Al<sub>2</sub>CaO<sub>4</sub> (P2<sub>1</sub>/m, No. 11), Sr incorporated on the Ca sublattice (Sr<sub>Ca</sub>), 1 in every 4 substituted by DFT-HSE06 -> calculated largest energy gap near the Fermi level 6.792 eV, calculated energy of the lowest unoccupied state relative to the highest occupied state 6.792 eV
LiRb2As (No. 63), (010) surface plane, 8.2 Å thin film by DFT-HSE06 -> ionisation energy 1.35 eV
MoV (Fd-3m, No. 227), neutral Mo-site vacancy (v<sub>Mo</sub>), V-rich limit, 32-atom supercell by vdW-DF3-opt2 (remark: doubtful: it includes the strain energy of another functional's geometry) -> formation enthalpy 3.61 eV
Ge<sub>2</sub>NbSi<sub>4</sub>W<sub>2</sub> (Fmm2, No. 42) by r2SCAN+rVV10 -> DOS near E<sub>F</sub> (about ±0.4 eV) 0.217 states/eV per atom